DFT results

With r2SCAN+rVV10//rev-vdW-DF2, we obtain for CO₂* dissociating to CO* + O* on Al/Cu-terminated η2-CuAl(001) (b < c < a) (remark: the same calculation in rev-vdW-DF2 missed its lab check) an activation barrier from the adsorbed reactant of 1.00 eV and an energy of the transition state relative to the gas-phase reactant of -0.64 eV.
With r2SCAN+rVV10//rev-vdW-DF2, we obtain for the reaction Ti(N(CH3)2)4* → Ti(CH3NCH2)(N(CH3)2)3* + H* on Si-terminated C54-TiSi2(111) precovered with 13.2 H per nm² (supercell area of 1.82 nm²) (remark: the same calculation in rev-vdW-DF2 missed its lab check on clean surfaces' barriers; the surface itself rearranges; the layer rearranges into a lower form than its reference; the layer has a lower arrangement that the search missed; counts from the reactant's rearranged layer; the search may have missed a lower arrangement of the layer; may include a further rebuilding of the surface) an activation barrier from the adsorbed reactant of 1.11 eV.
Calculations on splitting of chemisorbed Rh(CH₂CHCHCH) into a rhodium adatom and adsorbed CH₂CHCHCH on Rh(100) with r2SCAN+rVV10//rev-vdW-DF2 (remark: the same calculation in rev-vdW-DF2 missed its lab check) yield an activation barrier from the adsorbed reactant of 0.28 eV.
Calculations on the reaction Ir(cod)(Cp)* → Ir(cyclo[CCHCHCHCH])(cod)* + H* on Ir(111) precovered with 1.2 (Cp) per nm² (1.61 nm² cell, cod: 1,5-cyclooctadiene) with r2SCAN+rVV10//rev-vdW-DF2 (remark: the same calculation in rev-vdW-DF2 missed its lab check on clean surfaces' barriers) yield an activation barrier from the adsorbed reactant of 0.17 eV.
With optB88-vdW//rev-vdW-DF2, we obtain for the reaction Ru(EtCp)2* → Ru(EtCp)* + (EtCp)* on Ru(0001) precovered with 7.5 CO per nm² (supercell area of 1.59 nm²) (remark: the same calculation in rev-vdW-DF2 missed its lab check on clean surfaces' barriers; DFT didn't follow the whole path) an activation barrier from the adsorbed reactant of 1.31 eV.
Calculations on the reaction Ru(acac)2(CO)2* → Ru(acac)(CO)2* + acac* on Al-terminated RuAl(100) precovered with 11.2 H per nm² (1.61 nm² cell, acac: acetylacetonate) with rev-vdW-DF2 (remark: this method missed its lab check on clean surfaces' barriers; the saddle is mainly another motion than the bond's breaking) yield an activation barrier from the adsorbed reactant of 0.62 eV.
Calculations on CH₂NH₂* → CH₂NH* + H* on θ-CuAl₂(101) (Al/Cu-terminated) with RPBE//rev-vdW-DF2 yield an activation barrier from the adsorbed reactant of 1.24 eV.
Calculations on the dissociation of adsorbed MoOCl₃ into adsorbed MoCl₃ and O on NH-precovered Mo(110) (10.7 NH per nm²) (supercell area of 1.12 nm²) with r2SCAN+rVV10//rev-vdW-DF2 (remark: the same calculation in rev-vdW-DF2 missed its lab check on clean surfaces' barriers; the layer rearranges into a higher form than its reference, and a lower one may exist; it may split as it lands; further bonds break past the saddle) yield an activation barrier from the adsorbed reactant of 1.12 eV.
With RPBE//rev-vdW-DF2, we obtain for the elementary step Mo(PF₃)₆* → Mo(PF₃)₅* + PF₃* over Mo/Si-terminated MoSi₂(110) (tetragonal phase) (remark: only an estimate, as no saddle converged; the reactant is unbound in this method, so this means little) an activation barrier from the adsorbed reactant of 1.60 eV.
With rev-vdW-DF2, we obtain for the cleavage of Al(CH₃)₂Cl* into Al(CH₃)₂* and Cl* on the (110) face of Al/Ni-terminated NiAl predosed with 3.0 Me-amd per square nanometre (1.64 nm² cell, Me-amd: N,N'-dimethylacetamidinate) (remark: this method missed its lab check on clean surfaces' barriers) an activation barrier from the adsorbed reactant of 0.99 eV and an energy of the transition state relative to the gas-phase reactant of 0.52 eV.
Calculations on the bond scission of adsorbed CNH₂ that gives CNH* and H* on platinum (111) with optB88-vdW//rev-vdW-DF2 (remark: the same calculation in rev-vdW-DF2 missed its lab check) yield an activation barrier from the adsorbed reactant of 1.50 eV.
With optB88-vdW//rev-vdW-DF2, we obtain for the reaction Al(iPr-amd)(CH3)2* → Al(iPr-amd)(CH3)* + CH3* on Al-terminated Ni2Al3(10-11) (iPr-amd: N,N'-diisopropylacetamidinate) (remark: the same calculation in rev-vdW-DF2 missed its lab check; the barrier may be too low, as DFT didn't follow the whole path; the barrier may be far too high, as the path may not begin at the reactant's lowest pose) an activation barrier from the adsorbed reactant of 0.73 eV and an energy of the transition state relative to the gas-phase reactant of -1.16 eV.
With r2SCAN+rVV10//rev-vdW-DF2, we obtain for the conversion of adsorbed Hf(NH₃)Cl₃ to adsorbed Hf(HCl)(NH₂)Cl₂ on the Hf/N-terminated HfN(100) surface (remark: the same calculation in rev-vdW-DF2 missed its lab check) an activation barrier from the adsorbed reactant of 1.71 eV.